Ti2RhIr in I4/mmm was studied in GGA-PBE, where its theoretical density equals 10.79 g/cm^3, its decomposition energy (negative if stable) equals -13 meV atom⁻¹, its cohesive energy E<sub>c</sub> equals 6.71 eV/atom and its density of states at the Fermi energy equals 1.23 per eV per atom. Cr<sub>3</sub>F<sub>7</sub> in No. 11 was studied in r²SCAN+U, where its theoretical density equals 3.70 g/cm^3 and its decomposition energy (negative if stable) equals 28 meV atom⁻¹. ZrNb2Fe3C in I41/amd was studied in r²SCAN, where its theoretical density equals 7.65 g/cm^3, its cohesive energy E<sub>c</sub> equals 6.02 eV/atom and its density of states at the Fermi energy equals 0.619 per eV per atom. Within r²SCAN+U, AgMn(SO<sub>4</sub>)<sub>2</sub> in No. 2 is found to have a theoretical density of 3.89 g/cm^3. LaNaCs2F6 in Fm-3m, no. 225 was studied in GGA-PBE, where its theoretical density equals 4.29 g/cm^3 and its cohesive energy E<sub>c</sub> equals 4.66 eV/atom. Hg<sub>2</sub>O in No. 2 was studied in r²SCAN+rVV10, where its theoretical density equals 12.17 g/cm^3 and its cohesive energy E<sub>c</sub> equals 1.73 eV/atom. Within r²SCAN+rVV10, PbHgIn2Te4 in I222 is found to have a theoretical density of 7.78 g/cm^3, a decomposition energy (negative if stable) of 107 meV atom⁻¹, a cohesive energy E<sub>c</sub> of 2.68 eV/atom and a density of states at the Fermi energy of 0.02 per eV per atom. Within r²SCAN, LiZr<sub>2</sub>P<sub>2</sub>N in No. 164 is found to have a theoretical density of 4.54 g/cm^3, a decomposition energy (negative if stable) of 279 meV atom⁻¹, a cohesive energy E<sub>c</sub> of 5.22 eV/atom and a density of states at the Fermi energy of 0.28 per eV per atom. Li<sub>2</sub>MnOSe in No. 74 was studied in r²SCAN, where its theoretical density equals 4.13 g/cm^3 and its cohesive energy E<sub>c</sub> equals 3.97 eV/atom. U<sub>2</sub>VO<sub>7</sub>(PO<sub>4</sub>) in No. 119 was studied in GGA-PBEsol, where its theoretical density equals 4.17 g/cm^3. Within r²SCAN+D3, RbZr<sub>3</sub>I<sub>6</sub> in No. 2 is found to have a theoretical density of 5.31 g/cm^3 and a decomposition energy (negative if stable) of 35 meV atom⁻¹. Within r²SCAN+rVV10, MnFeTe<sub>2</sub> in No. 49 is found to have a theoretical density of 5.60 g/cm^3, a decomposition energy (negative if stable) of 40 meV atom⁻¹ and a cohesive energy E<sub>c</sub> of 3.64 eV/atom. RbCr<sub>2</sub>MoO<sub>8</sub> in No. 156 was studied in r²SCAN, where its theoretical density equals 3.45 g/cm^3, its decomposition energy (negative if stable) equals 15 meV atom⁻¹ and its cohesive energy E<sub>c</sub> equals 5.15 eV/atom. Within r²SCAN, Sc<sub>3</sub>TiAs<sub>4</sub> in No. 123 is found to have a theoretical density of 5.10 g/cm^3, a cohesive energy E<sub>c</sub> of 4.95 eV/atom and a density of states at the Fermi energy of 0.333 per eV per atom. MnIrF<sub>6</sub> in No. 148 was studied in r²SCAN, where its theoretical density equals 6.02 g/cm^3, its decomposition energy (negative if stable) equals 11 meV atom⁻¹, its cohesive energy E<sub>c</sub> equals 4.13 eV/atom and its density of states at the Fermi energy equals 0.50 per eV per atom. Within GGA-PBE, TiVMoMn in No. 216 is found to have a theoretical density of 7.50 g/cm^3, a cohesive energy E<sub>c</sub> of 5.34 eV/atom and a density of states at the Fermi energy of 0.88 per eV per atom. CsHg<sub>3</sub>Cl<sub>5</sub> in No. 107 was studied in r²SCAN+rVV10, where its theoretical density equals 5.85 g/cm^3, its decomposition energy (negative if stable) equals 45 meV atom⁻¹ and its cohesive energy E<sub>c</sub> equals 2.18 eV/atom. Within r²SCAN+rVV10, ZrIrSb in Pnma is found to have a theoretical density of 11.79 g/cm^3, a decomposition energy (negative if stable) of 350 meV atom⁻¹, a cohesive energy E<sub>c</sub> of 6.20 eV/atom and a density of states at the Fermi energy of 0.12 per eV per atom. LuMg<sub>2</sub>TaN<sub>4</sub> in No. 13 was studied in r²SCAN, where its theoretical density equals 8.56 g/cm^3 and its cohesive energy E<sub>c</sub> equals 5.84 eV/atom. Within r²SCAN+U, BaMoO<sub>3</sub> in No. 15 is found to have a theoretical density of 6.62 g/cm^3 and a decomposition energy (negative if stable) of 36 meV atom⁻¹. In experiments on BaMoO3 (cubic perovskite, Pm-3m), the density is 7.08 g/cm³ (theoretical density). KCu2Te2 in R3m (no spin) was studied in r²SCAN, where its theoretical density equals 5.30 g/cm^3, its cohesive energy E<sub>c</sub> equals 3.09 eV/atom and its density of states at the Fermi energy equals 0.59 per eV per atom. Lu(OH)Br<sub>2</sub> in No. 2 was studied in r²SCAN+D4, where its theoretical density equals 5.08 g/cm^3 and its decomposition energy (negative if stable) equals 26 meV atom⁻¹. Ti<sub>3</sub>FeB<sub>5</sub> in No. 38 was studied in r²SCAN, where its theoretical density equals 5.04 g/cm^3, its decomposition energy (negative if stable) equals 83 meV atom⁻¹, its cohesive energy E<sub>c</sub> equals 6.40 eV/atom and its density of states at the Fermi energy equals 0.19 per eV per atom. CrNiRh in Ama2 was studied in r²SCAN, where its theoretical density equals 9.55 g/cm^3, its cohesive energy E<sub>c</sub> equals 4.55 eV/atom and its density of states at the Fermi energy equals 1.135 per eV per atom.